monoclinic V4CN (P21/c, No. 14) | r2SCAN meta-GGA (remark: metallic, and in good metals electrons carry most of the heat) | Pugh's ductility index (B/G): 1.78 | longitudinal speed of sound: 8.76 km/s | transverse elastic wave velocity vt: 4.97 km/s | Debye-averaged speed of sound: 5.52 km/s | Debye temperature TD: 750 K | theoretical minimum κL: 2.2 W/mK
triclinic C17H16OS (P-1, No. 2) | r²SCAN+rVV10 | electron DOS mass mde: 5.1 m0 | effective density of states for electrons at T = 300 K: 2.9e+20 per cm³ | energy of the next conduction band above the lowest one: 0.04 eV | effective mass of a hole (m*h): 11 m0 | hole DOS mass mdh: 9.5 m0 | effective density of states for holes at T = 300 K: 7.3e+20 per cm³